IrIBr6 (C2/m); r²SCAN+rVV10; reflectance (λ = 450 nm): 17 %; reflectance (λ = 550 nm): 16 %; reflectance (λ = 633 nm): 21 %; reflectance (λ = 650 nm): 21 %
AlAu2Mg3Y3 (P-62m, #189); DFT-r2SCAN; reflectance (λ = 450 nm): 62 %; reflectance (λ = 550 nm): 63 %; reflectance (λ = 633 nm): 64 %; reflectance (λ = 650 nm): 63 %
IrS6Ti2 (C2/m, #12); r²SCAN+rVV10; reflectance (λ = 450 nm): 35 %; reflectance (λ = 550 nm): 34 %; reflectance (λ = 633 nm): 35 %; reflectance (λ = 650 nm): 34 %
IrOsSc2 (Fm-3m, #225); DFT-r2SCAN; reflectance (λ = 450 nm): 40 %; reflectance (λ = 550 nm): 44 %; reflectance (λ = 633 nm): 51 %; reflectance (λ = 650 nm): 51 %
CuGa8Zn2 (P4/mmm, #123); DFT-r2SCAN; reflectance (λ = 450 nm): 89 %; reflectance (λ = 550 nm): 88 %; reflectance (λ = 633 nm): 87 %; reflectance (λ = 650 nm): 87 %
Ir2Se2Y7 (Imm2, #44); DFT-r2SCAN; reflectance (λ = 450 nm): 35 %; reflectance (λ = 550 nm): 39 %; reflectance (λ = 633 nm): 44 %; reflectance (λ = 650 nm): 44 %
CuGa2Ir4Ni (P4/mmm, #123); DFT-r2SCAN; reflectance (λ = 450 nm): 53 %; reflectance (λ = 550 nm): 55 %; reflectance (λ = 633 nm): 54 %; reflectance (λ = 650 nm): 54 %
Al2PdYb (Cmcm, #63); DFT-r2SCAN; reflectance (λ = 450 nm): 49 %; reflectance (λ = 550 nm): 52 %; reflectance (λ = 633 nm): 56 %; reflectance (λ = 650 nm): 58 %
Al3GeLa2Zn4 (P-4m2, #115); DFT-r2SCAN; reflectance (λ = 450 nm): 59 %; reflectance (λ = 550 nm): 60 %; reflectance (λ = 633 nm): 61 %; reflectance (λ = 650 nm): 60 %
Bi3GeTe4Y8 (R-3m, #166); r²SCAN+rVV10; reflectance (λ = 450 nm): 33 %; reflectance (λ = 550 nm): 36 %; reflectance (λ = 633 nm): 34 %; reflectance (λ = 650 nm): 33 %
Er2Si4Ti3 (P4_12_12, #92); DFT-r2SCAN; reflectance (λ = 450 nm): 44 %; reflectance (λ = 550 nm): 47 %; reflectance (λ = 633 nm): 47 %; reflectance (λ = 650 nm): 47 %
SrNi5Zn7 (Imm2); DFT-r2SCAN; reflectance (λ = 450 nm): 54 %; reflectance (λ = 550 nm): 58 %; reflectance (λ = 633 nm): 61 %; reflectance (λ = 650 nm): 61 %
Ba2CaAu4Ga3 (P-4m2); DFT-r2SCAN; reflectance (λ = 450 nm): 58 %; reflectance (λ = 550 nm): 58 %; reflectance (λ = 633 nm): 60 %; reflectance (λ = 650 nm): 60 %
MoPd4Pt4 (I4/mmm, #139); DFT-r2SCAN; reflectance (λ = 450 nm): 71 %; reflectance (λ = 550 nm): 74 %; reflectance (λ = 633 nm): 75 %; reflectance (λ = 650 nm): 75 %
Ba2PdSi (Amm2, #38); DFT-r2SCAN; reflectance (λ = 450 nm): 39 %; reflectance (λ = 550 nm): 44 %; reflectance (λ = 633 nm): 41 %; reflectance (λ = 650 nm): 40 %
Fe3Al (R-3m); DFT-r2SCAN; reflectance (λ = 450 nm): 50 %; reflectance (λ = 550 nm): 59 %; reflectance (λ = 633 nm): 62 %; reflectance (λ = 650 nm): 62 %